{"formula": "Au2RhY", "sg": "I4/mmm", "xc": "MACE-MPA-0 (machine-learned potential)", "softest optical mode frequency at q = 0 (negative if unstable) [cm⁻¹]": 76.84}
{"formula": "Ta2CuSb3", "sg": "P-4m2", "xc": "PET-OMat-S (machine-learned potential)", "softest optical mode frequency at q = 0 (negative if unstable) [cm⁻¹]": 86.49}
{"formula": "MgTe", "sg": "P42/mnm", "xc": "r²SCAN", "softest optical mode frequency at q = 0 (negative if unstable) [cm⁻¹]": 15.15, "average κL at 300 K [W m⁻¹ K⁻¹]": 5.709, "κL perpendicular to c at 300 K [W m⁻¹ K⁻¹]": 5.202, "c-axis κ_lat at 300 K [W m⁻¹ K⁻¹]": 6.723, "isotopically pure lattice thermal conductivity κ_pure at 300 K, averaged over x, y and z [W m⁻¹ K⁻¹]": 5.889}
{"formula": "AlGaCdSc", "sg": "Pmmm", "case": "keeping the ScZnGaAl lattice", "xc": "SevenNet-l3i5 (machine-learned potential)", "softest optical mode frequency at q = 0 (negative if unstable) [cm⁻¹]": 113.3}